the reaction N2H4* → NH2NH* + H* on Mo(321) precovered with 1.2 PhEt per nm² (1.67 nm² cell, PhEt: ethylbenzene) was studied in rev-vdW-DF2 (remark: this method missed its lab check on clean surfaces' barriers; the clean surface's cell may differ in width), where its transition-state energy relative to that on the clean surface, both referenced to the gas phase equals 0.09 eV.

Within optB88-vdW//rev-vdW-DF2, the reaction Rh(cod)(Cp)* → Rh(Cp)* + cod* on Rh(211) precovered with 11.2 H per nm² (1.78 nm² cell, cod: 1,5-cyclooctadiene) (remark: the same calculation in rev-vdW-DF2 missed its lab check on clean surfaces' barriers; DFT didn't follow the whole path; the clean surface's value is doubtful) is found to have a transition-state energy relative to that on the clean surface, both referenced to the gas phase of 2.20 eV.

Within r²SCAN+rVV10//rev-vdW-DF2, the reaction HCOOH* → COOH* + H* on Ru(0001) precovered with 0.6 cymene per nm² (1.59 nm² cell, cymene: p-cymene) (remark: the same calculation in rev-vdW-DF2 missed its lab check on clean surfaces' barriers; the clean surface's cell may differ in width) is found to have a transition-state energy relative to that on the clean surface, both referenced to the gas phase of 0.12 eV.